First-principles data

When Na incorporated on the Al sublattice (Na(Al)) in scandium trialuminide (Pm3̄m) (rich limits set by the pure elements or spontaneous vacancies, ignoring other compounds) is calculated with optB86b-vdW on r2SCAN geometries (remark: not checked against measurements), the heat of solution of bulk sodium at the Al-rich limit is 1.64 eV and the heat of solution of bulk sodium at the Sc-rich limit is 1.00 eV.
We ran r2SCAN on r2SCAN+rVV10 geometries on one Cl2 molecule in densified glassy SiO₂ (at one cell's lowest site, centred 2.53 Å from the nearest atom of the undisturbed glass, closest contact Cl to O 2.89 Å) (remark: not checked against measurements; the glass is a bond-switching model; for the intact gas, which may also react with the glass) and found that its solution energy (relative to the free gas, negative if bound) is 0.29 eV.
When an interstitial In solute atom in hydrogenated amorphous silicon carbonitride SiCN:H (39% H) (charge +3, Fermi level at mid-gap, mean over cells' lowest sites) is calculated with DD-PBE0 on r2SCAN geometries (remark: not checked against measurements; the glass is a bond-switching model), the dissolution energy with respect to a free In atom is 3.91 eV.
When an additional Ir atom in F-doped silica glass (SiOF) with 7% F (charge +1, Fermi level at mid-gap, mean over cells' lowest sites) is calculated with HSE06 on r2SCAN geometries (remark: not checked against measurements; the glass is a bond-switching model), the dissolution energy with respect to a free Ir atom is -1.06 eV.
We ran r2SCAN on interstitially incorporated Ru in amorphous TiSi (relaxed from the largest voids, mean over sites) (remark: not checked against measurements; a learned potential made the glass) and found that its formation energy in the Ru-rich limit (bulk Ru reference) is -1.14 eV.
When W on Ta's site in TaN (P-6m2) (rich limits set by the pure elements or spontaneous vacancies, ignoring other compounds) is calculated with optB86b-vdW on r2SCAN geometries (remark: not checked against measurements), the heat of solution of bulk tungsten at the Ta-rich limit is 1.60 eV and the heat of solution of bulk tungsten at the N-rich limit is -1.07 eV.
When one Ar atom in hydrogenated amorphous silicon, with 10% H (modelled as H12Si108) (at one cell's lowest site, centred 2.57 Å from the nearest atom of the undisturbed glass, closest contact Ar to H 2.65 Å) is calculated with PBE0-D3(BJ) on r2SCAN+rVV10 geometries (remark: not checked against measurements; a learned potential made the glass), the solution energy (relative to the free gas, negative if bound) is -0.21 eV.
When interstitially incorporated Co in amorphous TiO₂ (charge +2, Fermi level at mid-gap, mean over cells' lowest sites) is calculated with r2SCAN (remark: not checked against measurements; a learned potential made the glass), the formation energy in the Co-rich limit (bulk Co reference) is -1.88 eV and the dissolution energy with respect to a free Co atom is -6.51 eV.
When Mn incorporated on the Si sublattice (Mn(Si)) in tantalum disilicide (P6₂22) is calculated with r2SCAN (remark: not checked against measurements), the E_sol(Mn), μ_Mn = E_bulk(Mn), μ_Si = E_bulk(Si) is 0.83 eV.
When a substitutional Cu dopant (Cu(Ti)) in titanium (P6₃/mmc) is calculated with optB86b-vdW on r2SCAN geometries (remark: not checked against measurements), the Cu defect formation energy (reference: elemental bulk Cu) is 0.11 eV.
We ran r2SCAN on the bound F–vacancy pair, with the vacancy on the N site, in ditantalum nitride (P3̄1m) (the lowest of the inequivalent N sites, F next to 4 Ta and 2 N, including the vacancy's formation, F taken from F2 gas, removed N referred to the pure element) (remark: not checked against measurements) and found that its E_sol (no ZPE) is 2.00 eV and its ZPE-corrected solution energy is 2.06 eV.
When Sn incorporated on the Si sublattice (Sn(Si)) in titanium disilicide (Fddd) (rich limits set by the pure elements or spontaneous vacancies, ignoring other compounds) is calculated with r2SCAN (remark: not checked against measurements), the heat of solution of bulk tin at the Ti-rich limit is 0.50 eV and the heat of solution of bulk tin at the Si-rich limit is 1.30 eV.
We ran RPBE on rescaled r2SCAN geometries on the B–vacancy complex in ruthenium (P6₃/mmc) (B next to 8 Ru, including the vacancy's formation, B taken from B2H6 with release of H2) (remark: not checked against measurements) and found that its E_sol (no ZPE) is 2.02 eV and its solution energy including r2SCAN zero-point energy is 1.64 eV.
We ran r2SCAN on r2SCAN+rVV10 geometries on one NH3 molecule in hydrogenated amorphous silicon nitride (SiN:H) with 20% H (modelled as Si44N62H26) (at one cell's lowest site, centred 2.23 Å from the nearest atom of the undisturbed glass, closest contact N to H 2.13 Å) (remark: not checked against measurements; the glass is a bond-switching model; for the intact gas, which may also react with the glass) and found that its solution energy (relative to the free gas, negative if bound) is -0.58 eV.
When interstitially incorporated Rh in amorphous NbN (relaxed from the largest voids, mean over sites) is calculated with PBEsol on r2SCAN geometries (remark: not checked against measurements; a learned potential made the glass; the glass settled further at some sites), the formation energy in the Rh-rich limit (bulk Rh reference) is 0.09 eV.
We ran rev-vdW-DF2 on r2SCAN+rVV10 geometries on one Kr atom in glassy ZrO₂ (at one cell's lowest site, centred 2.08 Å from the nearest atom of the undisturbed glass, closest contact Kr to O 2.70 Å) (remark: not checked against measurements; a learned potential made the glass) and found that its solution energy (relative to the free gas, negative if bound) is 2.03 eV.